the (010) Be<sub>2</sub>PN<sub>3</sub> surface (Cmc2<sub>1</sub>, orthorhombic) (outermost layer Be<sub>2</sub>PN<sub>3</sub>, subsurface Be<sub>2</sub>PN<sub>3</sub>) was studied in r2SCAN, where its surface energy γ equals 1.95 J/m2.

Within r2SCAN, the (110) chalcopyrite CuGaSe<sub>2</sub> surface (outermost layer CuGaSe<sub>2</sub>, subsurface CuGaSe<sub>2</sub>) is found to have a surface energy γ of 0.42 J/m2.

the (010) LaPtO<sub>3</sub> surface (Pbcm, orthorhombic) (outermost layer LaO<sub>2</sub>, subsurface Pt) was studied in r2SCAN, where its surface energy γ equals 0.91 J/m2.

the (100) SnI<sub>2</sub> surface (C2/m, monoclinic) (outermost layer half a layer of Sn, subsurface I) was studied in r2SCAN+rVV10, where its surface energy γ equals 0.19 J/m2.